First-principles data

Hg3Zn4Te7 [R3m], R3m order with 43% unlike pairs
functional: PET-OMat-S (machine-learned potential)
remark: without LO-TO splitting
maximum zone-center phonon frequency (no LO-TO splitting): 177 1/cm

GaS2 [P-1]
functional: PET-OMat-S+D3(BJ) (machine-learned potential)
remark: doubtful: it relaxed to a cell whose proportions differ from the given one's by over 8%
Voigt–Reuss–Hill shear modulus: 16.45 GPa
aggregate Young's modulus Y (VRH): 40.91 GPa
VRH Poisson's ratio: 0.243

HgGeSe [P21/m]
functional: r²SCAN
remark: doubtful: it relaxed to a cell whose proportions differ from the given one's by over 8%
reflectance at 589 nm: 49.40 %
index of refraction at 589 nm: 4.128
k at 589 nm: 2.517
index of refraction at 193 nm: 0.996
k at 193 nm: 1.972

Li2MgI4 [Cmmm]
functional: AM05
volume: 31 Å³ per atom

Mg2Sn2PAs3 [Amm2]
functional: AK13
remark: doubtful: the gap is so narrow that the bands may be crossed or inverted
calculated band-gap energy: 0.1 eV

Rb2KAu3Sb2 [R-3m]
functional: MACE-MPA-0 (machine-learned potential)
remark: without LO-TO splitting
maximum zone-center phonon frequency (no LO-TO splitting): 185 1/cm

Ge3PO4F3 [P1]
functional: PBEsol
formation enthalpy: -1.9 eV atom⁻¹

Nb2TaVSn4Sb4 [I4mm]
functional: r²SCAN
volume: 22 Å³ per atom

Sr3Al2Cd4 [C2/m]
functional: HISS
calculated band-gap energy: 0.0 eV

Ti2Si3C5 [I-4m2]
functional: rMS-RPBEl
remark: doubtful: it includes the strain energy of another functional's geometry
formation enthalpy: -0.2 eV atom⁻¹

C2H8N6NiS2 [P21/c], at 1 GPa
functional: HSE06
calculated band-gap energy: 3.2 eV

Fe7Al [Fm-3m]
functional: SevenNet-0 (machine-learned potential)
volume: 12 Å³ per atom